Simulation summary

Within r2SCAN+rVV10, the band of the O-H stretch of weakly hydrogen-bonded OH bonded to Si (the lower in wavenumber of 2 such; one mode per cell) at the reacting site after the step O-H* + MoCl5 → O-MoCl4* + HCl on hydroxylated α-cristobalite SiO₂(101) (single silanols, 4.9 OH/nm²) (1.6 nm² surface cell) (remark: such values missed their lab check in r2SCAN+rVV10; the product may have lower forms) is found to have a wave number (harmonic) of 3672 cm^-1 and a vibrational wavenumber in the harmonic approximation with hydrogen exchanged for deuterium of 2675 cm^-1.